When a freestanding 1.11 nm (001) film of NiSi (Pnma) (16 atomic layers thick, terminated on each side by Si 0.59 Å above the next Ni plane before relaxation, ordered top-side F adsorption at 5.9×10¹⁴ atoms/cm², [010] transport at 300 K) is calculated with r2SCAN (remark: not checked against measurements), the ballistic electrical conductance per unit width with a rigid -0.2 eV shift of the Fermi level is 7.50 G₀/nm, the ballistic electrical conductance per unit width with a rigid -0.1 eV shift of the Fermi level is 8.12 G₀/nm, the ballistic electrical conductance per unit width with a rigid +0.1 eV shift of the Fermi level is 7.83 G₀/nm and the ballistic electrical conductance per unit width with a rigid +0.2 eV shift of the Fermi level is 7.43 G₀/nm. We ran PBEsol on rescaled r2SCAN geometries on a freestanding 0.8 nm (100) film of Al$_{2}$Au (Fm$\bar{3}$m) (conduction along [011] at 300 K, 5 layers of atoms, each face ending in aluminum) (remark: not checked against measurements) and found that its Sharvin conductance per unit width is 10.0 G₀/nm, its ballistic conductance per unit area is 0.970 ×10¹⁵ S/m², its ballistic G/A as a fraction of the bulk value is 1.35 and its ratio of electrical conductivity to that of the bulk for a common constant relaxation time is 0.937.